Computed values

Cs2Hg3S4 (Ibam)
functional: r²SCAN-L
formation energy: -0.69 eV/atom